Computed values

Calculations on an added N atom (bonded to 1 O at 1.45 Å, 1 Ga at 1.91 Å, 1 Zn at 1.96 Å and 1 In at 2.17 Å; 2.2 Å into the amorphous InGaZnO4 from the interface) at an O vacancy with added N (charge +1; 2.2 Å into the amorphous InGaZnO4 from the interface) in a stack of a-SiO2-coated a-InGaZnO4 (model structure 2) with DFT-HSE06 (remark: one small model of the interface; includes a wider rearrangement of the stack; atoms move off their sites) yield a q_N (IAO, ground state) of -0.71 e.